CaSnS3 (R-3); r2SCAN; calculated direct band gap with SOC 2.22 eV [lab value: CaSnS3 (orthorhombic, Pnma): band gap 1.72 eV (film)]